DFT results

With r2SCAN, we obtain for cubic BaF12Hg4 [No. 229] an average QTAIM atomic volume of Ba of 22.6 Å^3, an average QTAIM atomic volume of Hg of 17.5 Å^3 and an average QTAIM atomic volume of F of 15.4 Å^3.
With r2SCAN, we obtain for rhombohedral B2CLa [No. 166] a V_zz(B) of 1.29 ×10²¹ V/m², an EFG asymmetry (B) of 0.96, a magnitude of e²qQ/h at the B site of 1.27 MHz, a position of the highest-frequency peak in the boron NQR spectrum of 0.725 MHz, a V_zz(C) of 2.98 ×10²¹ V/m² and an EFG asymmetry (C) of 0.90.
Calculations on tetragonal RuY5Zn4 [No. 123] with r2SCAN yield a minimum yttrium–ruthenium bond distance d_min of 2.97 Å and a minimum yttrium–zinc bond distance d_min of 3.06 Å.
Calculations on tetragonal CrNiPt2 [No. 139] with r2SCAN yield a reflectance at 450 nm of 58 %, a reflectance at 550 nm of 56 %, a reflectance at 633 nm of 61 % and a reflectance at 650 nm of 62 %.